First-principles data

Q: What does r²SCAN+rVV10//rev-vdW-DF2 give for Al(N(CH₃)₂)F₂* on Al-terminated NiAl(100) (remark: the same calculation in rev-vdW-DF2 missed its lab check on binding energies)?
A: The G_ads (harmonic), 10 Pa, 200 °C is -1.96 eV, the G_ads (harmonic), 10 Pa, 300 °C is -1.68 eV and the G_ads (harmonic), 10 Pa, 400 °C is -1.39 eV.

Task: estimate the r²SCAN+rVV10//rev-vdW-DF2 result for AlH2(iPr-amd) adsorbed on Cu(111) (iPr-amd: N,N'-diisopropylacetamidinate) (remark: the same calculation in rev-vdW-DF2 missed its lab check on binding energies; some starts fell apart, so it may be short-lived).
Answer: G_ads (harmonic), 10 Pa, 400 °C -0.37 eV

Task: estimate the optB88-vdW//rev-vdW-DF2 result for AlBr₂I on the Al-terminated (110) surface of D0₂₃ ZrAl₃ (remark: the same calculation in rev-vdW-DF2 missed its lab check on binding energies).
Answer: G_ads (harmonic), 10 Pa, 200 °C -1.08 eV, G_ads (harmonic), 10 Pa, 300 °C -0.81 eV and G_ads (harmonic), 10 Pa, 400 °C -0.55 eV

Task: estimate the rev-vdW-DF2 result for C₆H₆ adsorbed on the Si/Ti termination of Ti₅Si₃(0001) (remark: this method missed its lab check on binding energies; the program warned about an electronic state).
Answer: G_ads (harmonic), 10 Pa, 200 °C -0.72 eV, G_ads (harmonic), 10 Pa, 300 °C -0.46 eV and G_ads (harmonic), 10 Pa, 400 °C -0.21 eV